Y2Zn2Al [P4/mbm], (100) surface, 13.8 Å film / r²SCAN+rVV10 / surface energy: 1.46 J/m2
Rb2NiH4, (100) film, about 9 Å thick (on the ordered crystal's own axes), with F for the outermost H / HSE06 / calculated smallest direct gap: 3.511 eV
monoclinic CoAu2CuSn4 [P2/m], substitutional Cd on the Cu site, 1 out of 4 / GAM / density of states within about 0.4 eV of the Fermi level: 0.509 states/eV per atom
cubic W7Mo [Im-3m] / SG4 / density of states within about 0.4 eV of the Fermi level: 0.486 states/eV per atom